Calculations on the (10-10) surface of YIr6Ge3Si (space group P-6m2) (ending in 2 Ge over Ir) with DFT (r2SCAN) yield a work function of 4.84 eV.
Calculations on the (001) surface of Mg2CoIr5B2 (space group P4/mbm) (ending in Mg2CoB2 over 5 Ir) with DFT (r2SCAN) yield a work function of 3.21 eV.